Calculated properties

* AlCrB (#63): r2SCAN shear modulus G 160 GPa, E-modulus 380 GPa
* Sb2Te2S (R-3m): HSE06 theoretical bandgap energy 0.46 eV
* Cs₂Te₂S (#9), no spin: r2SCAN+rVV10 ρ_calc 4.56 g cm⁻³, cohesive energy per atom 2.89 eV atom⁻¹
* KTaSb2O6 (Pc), (101) surface: r2SCAN (remark: may be polar) γ_surf 0.43 J/m2
* NbTlI₃Br₂Cl (#9), (112) surface plane: r2SCAN+rVV10 γ_surf 0.19 J/m2
* OsFePb₂O₆ (#107): HSE06 with independent particles HSE06 high-frequency dielectric constant in the independent-particle approximation 6.34, α_HSE06(193 nm) 80.69 per μm
* BeBi₂O₄ (#70): r2SCANh net spin moment 0.00 μB/atom
* In₂TlKTe₄ (#97): HSE06 theoretical direct gap E_g^dir 2.03 eV